Simulation summary

We ran r2SCAN on Sn₄Co₂La₃Sb₃ [Cmmm, no. 65] and found that its atomic volume is 25 Å3/atom. We ran r2SCAN+rVV10 on LiBaYSe3 [P21/m] and found that its atomic volume is 27 Å3/atom. When FeCuLa₂O₆ [R-3, no. 148] is calculated with r2SCAN, the maximum atomic magnetic moment μ_max is 3.48 μB, the μ_0M_s is 0.30 T and the magnetic energy difference ΔE = E_other − EFM (lowest-energy other order) is 114 meV per magnetic atom. We ran r2SCAN+rVV10 on CrRb₂Br₄ [P4/mmm, no. 123] and found that its calculated bandgap energy is 2.4 eV. We ran r2SCAN+U+rVV10 on CsNiCl3 [Pm-3m] and found that its magnetic moment is 0.0 μB per atom. We ran HSE06 on CoFeO(PO4) [C2/c] and found that its magnetic moment is 0.0 μB per atom. When SnCa₄SBr₂ [Cccm, no. 66] is calculated with r2SCAN+rVV10, the atomic volume is 28 Å3/atom. We ran r2SCAN on Rb₂CsAs [Fm-3m, no. 225] and found that its magnetic moment is 0.0 μB per atom.